Compound  Space group  Method  Result
NbRuRhIr  Pmmm  r2SCAN meta-GGA  mean Bader basin volume (Nb) 11.6 Å³; mean Bader basin volume (Ru) 14.7 Å³; mean Bader basin volume (Rh) 14.8 Å³; mean Bader basin volume (Ir) 17.2 Å³
Mg3AuGa  C2/m  r2SCAN meta-GGA  mean Bader basin volume (Mg) 7.3 Å³; mean Bader basin volume (Au) 39.9 Å³; mean Bader basin volume (Ga) 36.6 Å³
ScZrCoIr  F-43m  r2SCAN meta-GGA  mean Bader basin volume (Sc) 10.0 Å³; mean Bader basin volume (Zr) 13.4 Å³; mean Bader basin volume (Co) 17.0 Å³; mean Bader basin volume (Ir) 26.8 Å³
C<sub>3</sub>H<sub>6</sub>KNO<sub>5</sub>  P2<sub>1</sub>/c  r²SCAN+rVV10  mean Bader basin volume (K) 19.5 Å³; mean Bader basin volume (C) 6.0 Å³; mean Bader basin volume (O) 16.9 Å³; mean Bader basin volume (N) 12.2 Å³; mean Bader basin volume (H) 3.4 Å³
LaCuSe<sub>2</sub>  P2<sub>1</sub>/c  r2SCAN meta-GGA  mean Bader basin volume (La) 21.4 Å³; mean Bader basin volume (Cu) 14.4 Å³; mean Bader basin volume (Se) 28.9 Å³
AgBi<sub>2</sub>RhO<sub>6</sub>  R3  r2SCAN meta-GGA  mean Bader basin volume (Ag) 18.2 Å³; mean Bader basin volume (Bi) 16.5 Å³; mean Bader basin volume (Rh) 11.4 Å³; mean Bader basin volume (O) 13.0 Å³
Rb3RuF6  P-1  r2SCAN meta-GGA  mean Bader basin volume (Rb) 26.2 Å³; mean Bader basin volume (Ru) 12.3 Å³; mean Bader basin volume (F) 16.1 Å³
BaPd2Al3  Cmcm  r2SCAN meta-GGA  mean Bader basin volume (Ba) 26.7 Å³; mean Bader basin volume (Pd) 27.6 Å³; mean Bader basin volume (Al) 13.1 Å³
NiCu<sub>3</sub>Zn<sub>2</sub>  C2/m  r2SCAN meta-GGA  mean Bader basin volume (Ni) 12.3 Å³; mean Bader basin volume (Cu) 11.7 Å³; mean Bader basin volume (Zn) 11.8 Å³
RbVP<sub>2</sub>S<sub>7</sub>  C2  r²SCAN+rVV10  mean Bader basin volume (Rb) 28.3 Å³; mean Bader basin volume (V) 9.9 Å³; mean Bader basin volume (P) 10.2 Å³; mean Bader basin volume (S) 28.9 Å³
Ba2Ni2Cu  Immm  r2SCAN meta-GGA  mean Bader basin volume (Ba) 27.4 Å³; mean Bader basin volume (Ni) 21.1 Å³; mean Bader basin volume (Cu) 20.7 Å³
MgIn  Cm  r2SCAN meta-GGA  mean Bader basin volume (Mg) 9.1 Å³; mean Bader basin volume (In) 37.7 Å³